First-principles data

LaAgO2 (R-3m) by B3LYP (remark: without LO-TO splitting) → highest zone-center phonon frequency 557 cm⁻¹